Computed values

According to revTPSS, NiSrSO₆ in P312 (remark: doubtful: it includes the strain energy of another functional's geometry) has an E_form of -1.4 eV atom⁻¹.

According to PBEsol, Nb₂WO₆ in C222 has a mass density of 3.964 g/cm³, an average nearest-neighbor distance of 1.880 Å, an a-axis lattice constant of 5.309 Å, a unit cell dimension b of 10.31 Å, a c of 7.126 Å and an avg. NN distance at the Nb site (4 neighbors) of 1.885 Å.

According to optPBE-vdW, SnWO5 in C2 (remark: doubtful: it includes the strain energy of another functional's geometry) has an E_form of -2.0 eV atom⁻¹.

According to r2SCAN+rVV10, PtSn₂Se₆ in C2/m ((001) in-plane biaxial strain of +2%) has an E(ε) − E(0) of 4.107 meV per atom and a mean biaxial stress (tension positive) of 1.314 GPa.

According to HSE06, WCo₂Si₃ in P-4m2 has a calculated band gap of 0.6 eV.

At the r2SCAN level, Ir₄V₂Ti₂ScY in C222 ((001) in-plane biaxial strain of -3%) shows a calculated band gap of 0.0 eV.

At the SevenNet-0 (machine-learned potential) level, SnGe₂Si₂ in Imm2 shows an E_form of 0.1 eV atom⁻¹.

According to SevenNet-0+D3(BJ) (machine-learned potential), Cd4ZnHgS6 in P1 (remark: without LO-TO splitting) has a top zone-centre optical mode of 294 1/cm.

According to PBEsol, ZnH₁₂TeO₉ in R3 has a mass density of 2.959 g/cm³, an average nearest-neighbor distance of 1.172 Å, an a-axis lattice constant of 8.943 Å, a c of 8.485 Å and an avg. NN distance at the Zn site (6 neighbors) of 2.111 Å.

At the r2SCAN level, Cu₂LaAsP in Fmm2 shows a mass density of 6.912 g/cm³ and an average nearest-neighbor distance of 2.529 Å.

According to PBEsol, BiY₂Te in Fd-3m has a calculated band gap of 0.0 eV.

At the r2SCAN level, α-strontium metasilicate in C2/c ((010) in-plane biaxial strain of -1%) (remark: doubtful) shows a directionally averaged hole effective mass (harmonic mean) of 4.535 m₀.

At the PET-OMat-S (machine-learned potential) level, RuMoSi in Pnma shows an incompressibility of 246 GPa.

According to HSE06, SnAl₄SiTe₂ in I-4 ((001) in-plane biaxial strain of +1%) has a calculated smallest valence-to-conduction band gap at the same k-point of 1.560 eV, an E(ε) − E(0) of 1.443 meV per atom and a mean biaxial stress (tension positive) of 0.812 GPa.

According to ωB97X, GaAlN₂ in P-3m1 has a calculated band gap of 7.9 eV.

According to HSE06+D3, C₁₄H₁₂N₂O₄ in P-1 ((001) in-plane biaxial strain of +1.6%) has an E(ε) − E(0) of 0.012 meV per atom and a mean biaxial stress (tension positive) of 0.102 GPa.